Computed values

When RhPaTiO₆ (P4₂nm, tetragonal) is calculated with r2SCAN, the average Bader volume per Rh atom is 12.0 Å^3, the average Bader volume per Pa atom is 15.5 Å^3, the average Bader volume per Ti atom is 7.0 Å^3 and the average Bader volume per O atom is 12.4 Å^3.
When SrMgAg2Ga (Imm2) is calculated with r2SCAN, the average Bader volume per Sr atom is 20.3 Å^3, the average Bader volume per Mg atom is 8.2 Å^3, the average Bader volume per Ag atom is 29.5 Å^3 and the average Bader volume per Ga atom is 28.3 Å^3.
We ran r2SCAN on Sc3Ni8Zn (R3m) and found that its average Bader volume per Sc atom is 10.4 Å^3, its average Bader volume per Ni atom is 13.8 Å^3 and its average Bader volume per Zn atom is 13.9 Å^3.
We ran r2SCAN on Nb₂V₃Ni (P6₃/mmc, hexagonal) and found that its average Bader volume per Nb atom is 16.3 Å^3, its average Bader volume per V atom is 12.8 Å^3 and its average Bader volume per Ni atom is 15.8 Å^3.
When NbAs (P63/mmc) is calculated with r2SCAN, the average Bader volume per Nb atom is 14.7 Å^3 and the average Bader volume per As atom is 20.5 Å^3.
When RhIr₂B₂ (P2₁/m, monoclinic) is calculated with r2SCAN, the average Bader volume per Rh atom is 14.9 Å^3, the average Bader volume per Ir atom is 15.1 Å^3 and the average Bader volume per B atom is 6.0 Å^3.
We ran r2SCAN on Fe₂ZnC (R3m, rhombohedral) and found that its average Bader volume per Fe atom is 10.0 Å^3, its average Bader volume per Zn atom is 13.8 Å^3 and its average Bader volume per C atom is 8.2 Å^3.
When CaMg₄V₃O₁₂ (Cc, monoclinic) is calculated with r²SCAN+U, the average Bader volume per Ca atom is 11.1 Å^3, the average Bader volume per Mg atom is 4.7 Å^3, the average Bader volume per V atom is 7.6 Å^3 and the average Bader volume per O atom is 14.6 Å^3.
We ran r2SCAN on La₂Pt₂Au (P4/mbm, tetragonal) and found that its average Bader volume per La atom is 20.6 Å^3, its average Bader volume per Pt atom is 25.2 Å^3 and its average Bader volume per Au atom is 28.1 Å^3.
We ran r2SCAN on Ca₂MgCu₃ (P6₃/mmc, hexagonal) and found that its average Bader volume per Ca atom is 14.7 Å^3, its average Bader volume per Mg atom is 9.6 Å^3 and its average Bader volume per Cu atom is 25.8 Å^3.
We ran r2SCAN on BaCu₂SnS₄ (C2, monoclinic) and found that its average Bader volume per Ba atom is 27.2 Å^3, its average Bader volume per Cu atom is 16.8 Å^3, its average Bader volume per Sn atom is 17.8 Å^3 and its average Bader volume per S atom is 28.6 Å^3.
We ran r²SCAN+rVV10 on CsAuI₂Cl (I4/mmm, tetragonal) and found that its average Bader volume per Cs atom is 40.6 Å^3, its average Bader volume per Au atom is 22.4 Å^3, its average Bader volume per I atom is 44.2 Å^3 and its average Bader volume per Cl atom is 33.1 Å^3.
We ran r2SCAN on Rb₃AsO₃S (P2₁/m, monoclinic) and found that its average Bader volume per Rb atom is 27.0 Å^3, its average Bader volume per As atom is 9.5 Å^3, its average Bader volume per O atom is 18.6 Å^3 and its average Bader volume per S atom is 36.4 Å^3.
We ran r2SCAN on Ba2InSn (P21/m) and found that its average Bader volume per Ba atom is 33.8 Å^3, its average Bader volume per In atom is 45.8 Å^3 and its average Bader volume per Sn atom is 50.3 Å^3.
We ran r²SCAN+U on CuPd₃O₆ (P1, triclinic) and found that its average Bader volume per Cu atom is 9.9 Å^3, its average Bader volume per Pd atom is 12.2 Å^3 and its average Bader volume per O atom is 11.1 Å^3.
When CaTi₄N₆ (Cmcm, orthorhombic) is calculated with r2SCAN, the average Bader volume per Ca atom is 10.8 Å^3, the average Bader volume per Ti atom is 7.5 Å^3 and the average Bader volume per N atom is 12.7 Å^3.